DFT (r2SCAN) predicts that Mg migration by the interstitial mechanism in WSi2 [I4/mmm] (remark: not checked against measurements; may not be converged with the cell's size) has a solution energy at the highest saddle (against bulk Mg) of 9.21 eV. optB86b-vdW on r²SCAN geometries predicts that diffusion of interstitial Si in titanium diboride [P6/mmm, No. 191] (remark: not checked against measurements; may not be converged with the cell's size) has a solution energy at the highest saddle (against bulk Si) of 11.25 eV.